Calculated properties

[r2SCAN+rVV10] Rb₂CrF₅ (space group #123), substitutional sulfur on the fluorine site (S_F) (2-fold site), sublattice concentration 1/20: calculated widest gap in the density of states around E_F = 1.841 eV, calculated ε(lowest unoccupied) − ε(highest occupied) = 0.184 eV
[GGA-PBEsol] FrSnBr₃ (space group #221): calculated widest gap in the density of states around E_F = 0.288 eV, calculated ε(lowest unoccupied) − ε(highest occupied) = 0.288 eV
[rev-vdW-DF2] CsPdO6I (space group P312), neutral Cs interstitial, 27-atom cell: calculated widest gap in the density of states around E_F = 1.566 eV, calculated ε(lowest unoccupied) − ε(highest occupied) = 0.000 eV
[r²SCAN] In₂AlN₃ (space group #156), substitutional sulfur on the nitrogen site (S_N) (site 2 of 6), sublattice concentration 1/18: calculated widest gap in the density of states around E_F = 0.587 eV, calculated ε(lowest unoccupied) − ε(highest occupied) = 0.000 eV
[N12] BaLa₂RuO₆ (space group #148): calculated widest gap in the density of states around E_F = 1.510 eV, calculated ε(lowest unoccupied) − ε(highest occupied) = 0.182 eV
[DD-r2SCANH+SOC] LuSi₂TaO₈ (space group #119), neutral vacant silicon site (Va_Si) (site 2 of 2), supercell of 36 atoms: calculated widest gap in the density of states around E_F = 4.883 eV, calculated ε(lowest unoccupied) − ε(highest occupied) = 4.883 eV
[ωB97X] Al₇P₅As₂ (space group #8), substitutional indium on the aluminum site (In_Al) (site 6 of 7), sublattice concentration 1/21 (remark: doubtful: the run may have ended in a false, metastable or unconverged electronic or spin state): calculated widest gap in the density of states around E_F = 6.768 eV, calculated ε(lowest unoccupied) − ε(highest occupied) = 6.768 eV
[HSE] Mg2Si (space group Fm-3m), Cl substituting for Si, 1 in 16 (remark: doubtful): calculated widest gap in the density of states around E_F = 0.366 eV [experimental value: undoped Mg2Si (antifluorite, Fm-3m): band gap = 0.78 eV (indirect, extrapolated to 0 K, electrical measurements)]